Calculated properties

We ran r2SCAN+rVV10 shifted to the HSE06 gap on C<sub>9</sub>H<sub>17</sub>NO<sub>2</sub> (space group P-1) and found that its refractive index extrapolated to infinite wavelength is 1.58, its optical permittivity ε<sub>opt</sub> is 2.49, its n at 589 nm is 1.59, its optical birefringence (λ → ∞) is 0.063, its refractive-index anisotropy at 589 nm is 0.068 and its Abbe number is 66.